formula, space group, case, method, formation energy [eV per atom]
Mo2As2P, Imm2, Imm2 order with 10% unlike pairs, MACE-MPA-0 (machine-learned potential), -0.3
Sc6Bi2SbSe3, C2/m, -, PET-OMat-S (machine-learned potential), -1.1
NbVBr6, Fm-3m, -, r²SCAN, -1.0
Zr2Ta2C3, C2/m, -, MACE-MPA-0 (machine-learned potential), -0.8
YZnGa, Imm2, -, PET-OMAD-S (machine-learned potential), -0.6
Mg2SiGeP2As2, P1, P1 order with 58% unlike pairs, r²SCAN, -0.4
Mn2VGa3, P4/mmm, -, PET-OMat-S (machine-learned potential), -0.2
hafnium germanate, Cmmm, -, GGA-PBEsol, -2.6